DFT results

* Ge7Si3Sn2 (space group P3m1, no. 156): DFT-r2SCAN atomic volume 24.0 Å³ per atom
* Co3FeMn4 (space group Im-3m, no. 229): DFT-PBEsol C44 155.2 GPa, highest spin moment of any atom 2.509 μB, polycrystalline Poisson's ratio ν (Hill average) 0.294, longitudinal sound velocity vl (polycrystalline) 6.651 km/s, aggregate shear-wave velocity VS 3.595 km/s, θD from the mean sound velocity 537.5 K
* CuGeTi2 (space group P4/mmm, no. 123), +1% biaxial strain in (001), no Poisson relaxation: DFT-r2SCAN (remark: doubtful: differences from other cells or methods may come from unequal k-meshes, smearings or other settings) softest optical mode frequency at q = 0 (negative if unstable) 110.6 1/cm
* chalcopyrite cadmium silicon arsenide, [110], [001] shear strain component = +3%: DFT-HSE06 computed minimum direct band gap 1.355 eV, strain energy 3.251 meV per atom, shear stress 1.447 GPa; vs experimental value: unstrained CdSiAs2 (chalcopyrite, I-42d): band gap 1.55 eV (298 K, direct)
* Al5Cu (space group Pmmm, no. 47): MACE-MPA-0 (machine-learned potential) (remark: without LO-TO splitting) highest phonon wavenumber at q = 0 (without LO–TO splitting) 286 1/cm
* Mo4Nb3Ti2 (space group P-3m1, no. 164), lattice parameters set to Nb3W2Mo4 values: WC (remark: doubtful) average DOS within approximately ±0.2 eV of the Fermi level 1.068 states/eV per atom
* Ga2LuN3 (space group Imm2, no. 44), lattice parameters set to LuAl2N3 values: DFT-HSE06 computed minimum direct band gap 3.246 eV
* AgPtSb (space group F-43m, no. 216): PET-MAD-S 1.6 (machine-learned potential) shear modulus (VRH average) 11.44 GPa, E_VRH 33.35 GPa, C11 145.1 GPa, C12 121.0 GPa, C44 11.06 GPa, polycrystalline Poisson's ratio ν (Hill average) 0.457
* BeGe2N4Zn (space group I-4, no. 82): r²SCAN+D3(BJ)+SOC me* 0.26 m_e
* GaIn2Sb3 (space group P3m1, no. 156): DFT (LDA) average DOS within approximately ±0.2 eV of the Fermi level 0.038 states/eV per atom
* Al2AsIn2P3 (space group R3m, no. 160), +3% biaxial strain in (0001), no Poisson relaxation: DFT-HSE06 (remark: without LO-TO splitting) highest phonon wavenumber at q = 0 (without LO–TO splitting) 426 1/cm
* BGaNP (space group P3m1, no. 156): r²SCANh computed E_gap 1.35 eV
* As2BaO8Ti (space group C2/m, no. 12): DFT-PBEsol (remark: without LO-TO splitting) highest phonon wavenumber at q = 0 (without LO–TO splitting) 916 1/cm
* AlAuS2 (space group C2/c, no. 15), (001) plane strained biaxially by -1.5%: DD-r²SCANH computed minimum direct band gap 2.312 eV
* C3Si7 (space group Imm2, no. 44): DFT-r2SCAN average DOS within approximately ±0.2 eV of the Fermi level 0.127 states/eV per atom
* Al2CaLa (space group Fm-3m, no. 225): DFT-r2SCAN atomic volume 26.6 Å³ per atom
* Ga2MgSe3Te (space group P1, no. 1): DFT-r2SCAN atomic volume 27.4 Å³ per atom
* I4MgTa (space group R-3m, no. 166): r²SCAN+D3(BJ) softest optical mode frequency at q = 0 (negative if unstable) 17.42 1/cm
* PbN3Cl (space group P21/m), +2.4% uniaxial strain along [001], other dimensions held: SG4 computed minimum direct band gap 2.903 eV
* AgNaSn2F6 (space group R3): HSE06+BSE ground-state direct-exciton binding energy 1.478 eV, energy of the first bright exciton 2.927 eV, refractive index at 589 nm including excitonic effects 2.008
* rhombohedral KNbO3 (space group R3m), -1.5% uniaxial strain along [1-100]: HSEsol computed minimum direct band gap 4.343 eV
* delafossite copper aluminum oxide (space group R-3m, no. 166): DFT-r2SCAN softest optical mode frequency at q = 0 (negative if unstable) 157.5 1/cm
* BaNbO8P2 (space group C2/m, no. 12), uniaxially strained by +1.5% along [100]: DFT-PBEsol (remark: without LO-TO splitting) highest phonon wavenumber at q = 0 (without LO–TO splitting) 1156 1/cm
* 1T-platinum disulfide (space group P-3m1, no. 164), [1-100], [0001] shear strain component = +3.38%: r²SCAN+D3(BJ) computed minimum direct band gap 0.927 eV